{"formula": "CH3CHI on ethylbenzene-modified Ru(0001) (1.3 ethylbenzene molecules nm⁻²)", "case": "1.59 nm² cell, PhEt: ethylbenzene", "xc": "RPBE//rev-vdW-DF2", "remark": "the same calculation in rev-vdW-DF2 missed its lab check on clean surfaces; an adsorbed state may be short-lived; the clean surface's cell may differ in width", "E_ads − E_ads(clean surface), positive if weaker [eV]": 0.07}